{"formula": "Mo atom inserted into amorphous Ta2O5", "case": "in charge state 0, mean value across supercells", "xc": "DD-PBE0 on r²SCAN geometries", "remark": "not checked against measurements; a learned potential made the glass; charge or spin leaves the guest in some cells; a saddle is unconfirmed; an electronic state is unsure", "barrier to migrate 10 Å from its lowest site [eV]": 2.11}
{"formula": "Na atom inserted into amorphous SrTiO3", "case": "in charge state +1, mean value across supercells", "xc": "r²SCAN+rVV10 on r²SCAN geometries", "remark": "not checked against measurements; a learned potential made the glass", "barrier to migrate 10 Å from its lowest site [eV]": 1.66}
{"formula": "La atom inserted into amorphous SiO2", "case": "in charge state +1, mean value across supercells", "xc": "DD-PBE0 on r²SCAN geometries", "remark": "the same calculation in r2SCAN missed its lab check; a learned potential made the glass; a lower path may be missing; an electronic state is unsure; a saddle is unconfirmed", "barrier to migrate 10 Å from its lowest site [eV]": 3.05}
{"formula": "an extra Ca atom in amorphous Si4O5N2", "case": "charge 0, mean over cells", "xc": "DFT (r2SCAN)", "remark": "not checked against measurements; a learned potential made the glass; a lower path may be missing", "barrier to migrate 10 Å from its lowest site [eV]": 2.55}
{"formula": "extra Cu atom in FSG dielectric (SiOF) (7% F)", "case": "in charge state +1, mean value across supercells", "xc": "DFT (r2SCAN)", "remark": "not checked against measurements; the glass is a bond-switching model", "barrier to migrate 10 Å from its lowest site [eV]": 0.63}
{"formula": "single Ga impurity in hydrogenated a-SiC with 42% H", "case": "in charge state 0, mean value across supercells", "xc": "DFT (r2SCAN)", "remark": "not checked against measurements; the glass is a bond-switching model; charge or spin leaves the guest in some cells", "barrier to migrate 10 Å from its lowest site [eV]": 2.11}
{"formula": "extra ruthenium atom in organosilicate glass (SiCOH) with one methyl group per three Si", "case": "in charge state 0, mean value across supercells", "xc": "HSE06 on r²SCAN geometries", "remark": "not checked against measurements; the glass is a bond-switching model; a saddle is unconfirmed; a lower path may be missing", "barrier to migrate 10 Å from its lowest site [eV]": 2.30}
{"formula": "an extra Cu atom in amorphous HfO2", "case": "charge 0, mean over cells", "xc": "DFT (r2SCAN)", "remark": "not checked against measurements; a learned potential made the glass; charge or spin leaves the guest in some cells; a lower path may be missing; a saddle is unconfirmed; an electronic state is unsure", "barrier to migrate 10 Å from its lowest site [eV]": 1.93}
{"formula": "an extra Li atom in amorphous Ga2O3", "case": "charge +1, mean over cells", "xc": "HSE06 on r²SCAN geometries", "remark": "not checked against measurements; a learned potential made the glass", "barrier to migrate 10 Å from its lowest site [eV]": 1.92}
{"formula": "Ru atom inserted into amorphous La2Si2O7", "case": "in charge state 0, mean value across supercells", "xc": "DFT (r2SCAN)", "remark": "not checked against measurements; a learned potential made the glass", "barrier to migrate 10 Å from its lowest site [eV]": 2.15}
{"formula": "Cu atom inserted into amorphous Nb2O5", "case": "in charge state +2, mean value across supercells", "xc": "r²SCAN+rVV10 on r²SCAN geometries", "remark": "not checked against measurements; a learned potential made the glass", "barrier to migrate 10 Å from its lowest site [eV]": 1.29}
{"formula": "Na atom inserted into amorphous Ta2O5", "case": "in charge state +1, mean value across supercells", "xc": "DD-PBE0 on r²SCAN geometries", "remark": "not checked against measurements; a learned potential made the glass", "barrier to migrate 10 Å from its lowest site [eV]": 1.51}
{"formula": "an extra Al atom in amorphous SiOₓ with x = 1.75", "case": "charge 0, mean over cells", "xc": "r²SCAN+rVV10 on r²SCAN geometries", "remark": "not checked against measurements; the glass is a bond-switching model", "barrier to migrate 10 Å from its lowest site [eV]": 2.26}
{"formula": "Ca atom inserted into amorphous Si3N4", "case": "in charge state 0, mean value across supercells", "xc": "DD-PBE0 on r²SCAN geometries", "remark": "not checked against measurements; a learned potential made the glass; the guest binds to a flaw of the glass in some cells; an electronic state is unsure; a lower path may be missing", "barrier to migrate 10 Å from its lowest site [eV]": 5.12}
{"formula": "Al atom inserted into amorphous Si4O5N2", "case": "in charge state +1, mean value across supercells", "xc": "r²SCAN+rVV10 on r²SCAN geometries", "remark": "not checked against measurements; a learned potential made the glass; a lower path may be missing", "barrier to migrate 10 Å from its lowest site [eV]": 3.60}
{"formula": "Cu atom inserted into amorphous Zr2Al2O7", "case": "in charge state +1, mean value across supercells", "xc": "r²SCAN+rVV10 on r²SCAN geometries", "remark": "not checked against measurements; a learned potential made the glass", "barrier to migrate 10 Å from its lowest site [eV]": 1.51}
{"formula": "an extra Cu atom in amorphous Al2SiO5", "case": "charge +1, mean over cells", "xc": "DD-PBE0 on r²SCAN geometries", "remark": "not checked against measurements; a learned potential made the glass", "barrier to migrate 10 Å from its lowest site [eV]": 1.37}
{"formula": "Ru atom inserted into amorphous HfO2", "case": "in charge state 0, mean value across supercells", "xc": "r²SCAN+rVV10 on r²SCAN geometries", "remark": "not checked against measurements; a learned potential made the glass; a lower path may be missing", "barrier to migrate 10 Å from its lowest site [eV]": 3.18}
{"formula": "Co atom inserted into amorphous InGaZnO4", "case": "in charge state +2, mean value across supercells", "xc": "r²SCAN+rVV10 on r²SCAN geometries", "remark": "not checked against measurements; a learned potential made the glass; an electronic state is unsure", "barrier to migrate 10 Å from its lowest site [eV]": 2.23}
{"formula": "an extra Co atom in amorphous Si3N4", "case": "charge 0, mean over cells", "xc": "r²SCAN+rVV10 on r²SCAN geometries", "remark": "not checked against measurements; a learned potential made the glass; charge or spin leaves the guest in some cells; the guest binds to a flaw of the glass in some cells; an electronic state is unsure; a lower path may be missing", "barrier to migrate 10 Å from its lowest site [eV]": 2.68}
{"formula": "one extra Li atom in organosilicate glass (SiCOH) with a 1:1 methyl:Si ratio", "case": "in charge state +1, mean value across supercells", "xc": "DD-PBE0 on r²SCAN geometries", "remark": "not checked against measurements; the glass is a bond-switching model", "barrier to migrate 10 Å from its lowest site [eV]": 0.88}
{"formula": "an extra Al atom in hydrogenated amorphous silicon carbide (SiC:H) with 42% H", "case": "charge 0, mean over cells", "xc": "DFT (r2SCAN)", "remark": "not checked against measurements; the glass is a bond-switching model", "barrier to migrate 10 Å from its lowest site [eV]": 2.95}
{"formula": "Ni atom inserted into amorphous Si3N4", "case": "in charge state +1, mean value across supercells", "xc": "DFT (r2SCAN)", "remark": "not checked against measurements; a learned potential made the glass; the guest binds to a flaw of the glass in some cells; a lower path may be missing", "barrier to migrate 10 Å from its lowest site [eV]": 2.43}
{"formula": "interstitial La in amorphous BN with sp²-hybridized bonding", "case": "in charge state +1, mean value across supercells", "xc": "DFT (r2SCAN)", "remark": "not checked against measurements; the glass is a bond-switching model; charge or spin leaves the guest in some cells; a lower path may be missing", "barrier to migrate 10 Å from its lowest site [eV]": 4.02}
{"formula": "Cu atom inserted into amorphous GeS2", "case": "in charge state +1, mean value across supercells", "xc": "DFT (r2SCAN)", "remark": "not checked against measurements; a learned potential made the glass; the guest binds to a flaw of the glass in some cells", "barrier to migrate 10 Å from its lowest site [eV]": 0.74}
{"formula": "Li atom inserted into amorphous Y2Si2O7", "case": "in charge state +1, mean value across supercells", "xc": "DD-PBE0 on r²SCAN geometries", "remark": "not checked against measurements; a learned potential made the glass", "barrier to migrate 10 Å from its lowest site [eV]": 1.49}
{"formula": "interstitial Ru in porous organosilicate glass (SiCOH) (methyl:Si ratio 2:3)", "case": "in charge state +1, mean value across supercells", "xc": "DD-PBE0 on r²SCAN geometries", "remark": "not checked against measurements; the glass is a bond-switching model; a saddle is unconfirmed", "barrier to migrate 10 Å from its lowest site [eV]": 0.83}
{"formula": "Cu dissolved interstitially in amorphous silicon nitride SiN:H with 20% H", "case": "in charge state 0, mean value across supercells", "xc": "DFT (r2SCAN)", "remark": "not checked against measurements; the glass is a bond-switching model; charge or spin leaves the guest in some cells; the guest binds to a flaw of the glass in some cells", "barrier to migrate 10 Å from its lowest site [eV]": 1.57}
{"formula": "an extra In atom in organosilicate glass (SiCOH) with two methyl groups to three Si", "case": "charge +1, mean over cells", "xc": "DFT (r2SCAN)", "remark": "not checked against measurements; the glass is a bond-switching model", "barrier to migrate 10 Å from its lowest site [eV]": 0.80}
{"formula": "Ru atom inserted into amorphous AlN", "case": "in charge state +1, mean value across supercells", "xc": "r²SCAN+rVV10 on r²SCAN geometries", "remark": "not checked against measurements; a learned potential made the glass", "barrier to migrate 10 Å from its lowest site [eV]": 3.30}
{"formula": "Rh atom inserted into amorphous Al2O3", "case": "in charge state 0, mean value across supercells", "xc": "DD-PBE0 on r²SCAN geometries", "remark": "not checked against measurements; a learned potential made the glass", "barrier to migrate 10 Å from its lowest site [eV]": 2.37}
{"formula": "Ru atom inserted into amorphous Hf2Si2O5N2", "case": "in charge state 0, mean value across supercells", "xc": "DD-PBE0 on r²SCAN geometries", "remark": "not checked against measurements; a learned potential made the glass", "barrier to migrate 10 Å from its lowest site [eV]": 2.72}